SevenNet-0 (machine-learned potential) gives a neutral Si-on-Ge antisite (site 1 of 4) in Sn7Ge4Si [P3m1] (36-atom cell, from the pure elements) a formation energy E_f of 0.3 eV. r²SCAN gives a neutral K-on-Rb antisite in RbKPdBr4 [Pmmm] (28-atom cell, from the pure elements) a formation energy E_f of 0.1 eV. LAK gives the point defect Oᵢ⁰ in PbSn₃Se₄ [Cmmm] (32-atom cell, from the pure elements) (remark: doubtful: it includes the strain energy of another functional's geometry) a formation energy E_f of -1.2 eV. GGA-PBEsol predicts that the point defect V_{Co}⁰ in CoNi₃Cu₄ [P4mm] (32-atom cell, from the pure elements) has a formation energy E_f of 1.3 eV.